DFT results

## (101) surface of α-cristobalite SiO2 bearing 2.4 trimethylsiloxy and 2.4 OH groups per nm², etch step (*O)Si(CH3)3 + HF(g) + MeOH(g) → (*O)SiF(CH3)2 + CH3OH(g) + CH4(g) (HF replacing CH3, with MeOH as the proton's relay), surface unit cell of 1.63 nm²
RPBE//r²SCAN+rVV10 results
remark: r2SCAN+rVV10 missed its lab check on barriers
activation barrier relative to the adsorbed state: 2.23 eV
energy of the TS referenced to the separated reactants: 1.93 eV
activation energy of the reverse reaction, measured from the adsorbed products: 3.64 eV